Computed values

GeSiZr [Fdd2], (010) slab, 6.8 Å film by PBEsol (remark: doubtful: it includes the strain energy of another functional's geometry) => surface formation energy 1.82 J/m^2
Pb5S4Se2Sn [Cmmm] by MACE-MPA-0 (machine-learned potential) => Hill shear modulus 21.42 GPa, Hill-averaged Young's modulus 55.92 GPa, largest normal-mode wavenumber at the simulation cell's Brillouin-zone center 186.6 cm⁻¹, Pb3S2Se–Sn3S2Se mixing energy (I4/mmm endmembers as reference) -1.720 meV atom⁻¹, polycrystalline Poisson's ratio ν (Hill average) 0.305, speed of sound (longitudinal, polycrystalline) 3.269 km/s
BGaNP [P-6m2], C dopant on a N site, 1 in 9 by optB88-vdW => total spin magnetic moment of the cell 1 μ_B, max. atomic spin moment ms 0.696 μ_B
Ba2O6SnTi [Fm-3m], neutral missing Ba atom, 30-atom cell, from the pure elements by LDA => energy of formation 9.74 eV
BeTa2 [I4/mcm], (101) slab, 9.4 Å film by MACE-MPA-0 (machine-learned potential) => surface formation energy 2.43 J/m^2
thiospinel Co3S4 by PBE => lattice constant a 9.288 Å; vs observed: a = 9.416 Å (spinel)
AlCuGa [F-43m] by PBEsol => density of states within about 0.2 eV of the Fermi energy 0.280 states/eV per atom, Fermi-surface average of vF 11.84 10⁵ m/s, Hill shear modulus 47.17 GPa, Hill-averaged Young's modulus 122.3 GPa, c11 147.2 GPa, c12 76.86 GPa
Br11Cs4HfIZr [Cm] by PET-OMat-S+D3(BJ) (machine-learned potential) => Hill shear modulus 5.51 GPa, Hill-averaged Young's modulus 14.18 GPa, largest normal-mode wavenumber at the simulation cell's Brillouin-zone center 237.4 cm⁻¹, Cs4HfZrI12–Cs4HfZrBr12 mixing energy (R-3m endmembers as reference) 3.018 meV atom⁻¹, polycrystalline Poisson's ratio ν (Hill average) 0.288, speed of sound (longitudinal, polycrystalline) 2.015 km/s
Pb2SSe [R-3m], (11-20) surface, 4.2 Å film by PET-OMAD-S (machine-learned potential) => surface formation energy 0.26 J/m^2
Pb3SeTe2 [I4/mmm] by MACE-MPA-0 (machine-learned potential) => volume 33.7 A^3/atom
MgZn3O4 [P3m1], (11-20) surface, 8.1 Å film by HSE06 => EA 3.63 eV
HfPtS2Se2 [Imm2], (110) slab, 15.8 Å film by PBE => EA 5.32 eV
Ga2In2S3Se [P3m1], neutral antisite Ga on the In sublattice (next to 1 In and 3 Se), under +1.5% of biaxial strain in the (0001) plane, 32-atom cell, from the pure elements by PBE+D3(BJ) => energy of formation -0.26 eV
I6LaY [R3] by PBE+D3(BJ) => mass density 4.712 g/cm^3, nearest-neighbor distance averaged over all atoms 3.040 Å, lattice constant a 7.642 Å, unit-cell parameter c 20.68 Å, average bond length from Y to its 6 closest atoms 3.024 Å, average bond length from La to its 6 closest atoms 3.156 Å
orthorhombic Cu2GeSe3 [Imm2], (010) surface, 11.9 Å film by r2SCAN (remark: doubtful: it includes the strain energy of another functional's geometry) => surface formation energy 0.31 J/m^2
NbSi6C7 [R3m], P substituting for Si (site 5 of 6), 4.17% P by r2SCAN => lattice constant a 3.106 Å, unit-cell parameter c 54.60 Å, ⟨d⟩ from the doped site to its 4 NNs 1.830 Å, volume change per atom -0.286 %
C3CaCd2N6 [C2/m], (010) slab, 5.3 Å film by r2SCAN => VBM depth below vacuum 5.35 eV
Zr2NC [R-3m], (11-20) surface, 4.9 Å film by PBEsol => work function φ 3.38 eV
CN2Zr3 [I4/mmm], (001) slab, 20.9 Å film by PBEsol => work function φ 2.34 eV
Sb4S3Te3 [Cm], sheet, 3 layers by PBE+D3(BJ) => cleavage energy Ecl 0.54 J/m^2
C2SiZr [Pmc2_1], neutral missing Si atom, 32-atom cell by PBE => density of states within about 0.4 eV of the Fermi energy 0.126 states/eV per atom
MoTeSe [C2/m], sheet, 1 layer by HSE06@PBE => calculated band gap 1.72 eV
GaInN2 [P3m1], neutral missing Ga atom (site 2 of 2), under +2.4% of biaxial strain in the (0001) plane (on the ordered crystal's own axes), 32-atom cell by PBEsol => avg. 1NN radial relaxation around the defect (+ outward, − inward) 0.293 Å, largest atomic shift in the host crystal 0.302 Å
Al4Ba [I4/mmm], (100) slab, 13.6 Å film by PBEsol (remark: doubtful) => density of states within about 0.2 eV of the Fermi energy 0.375 states/eV per atom